Simulation summary

## tetragonal (P42/nmc) HfO2 doped with 6.25 at.% Si (cation basis), film constrained in plane to the (111) net of the polar phase, biaxially strained by +2%, own lowest-energy orientation, alloy modeled by one Hf30Si2O64 SQS
r2SCAN+rVV10 results
remark: the tetragonal cell is distorted, and is tetragonal only on average
crystallographic density: 10.023 g/cm3
effective frequency of the polar lattice vibrations: 262 1/cm

## polar orthorhombic (Pca21) HfO2 with Er on 6.25% of the cation sites and compensating vacancies on 1.56% of the O sites, (111) film at -2% biaxial strain, one quasi-random Hf30Er2O63 cell
r2SCAN+rVV10 results
crystallographic density: 10.621 g/cm3
effective frequency of the polar lattice vibrations: 318 1/cm

## gadolinium-doped ZrO2, monoclinic P21/c polymorph, 6.25% cation-site substitution, 1.56% of O sites vacant as compensation, film constrained in plane to the (111) net of the polar phase, biaxially strained by +1%, own lowest-energy orientation, alloy modeled by one Zr30Gd2O63 SQS
r2SCAN+rVV10 results
crystallographic density: 6.195 g/cm3
effective frequency of the polar lattice vibrations: 335 1/cm

## solid Tl(Me)3, molecular crystal, space group P-1
rev-vdW-DF2 results
dens.: 3.048 g/cm3